[hybrid DFT (HSE06)] wurtzite AlN [P63mc], Hf on Al's site next to interstitial H, charge +1, spin 1/2, about Cs symmetry, nucleus: Al with 4 N at 1.88 to 1.90 Å, 4.06 Å from the atom with the most spin (remark: this charge is never the stable one; the isotropic part lacks core polarization): ²⁷Al isotropic hyperfine coupling constant = 20.0 MHz, ²⁷Al anisotropic hyperfine constant b (A∥ = a + 2b) = 2.25 MHz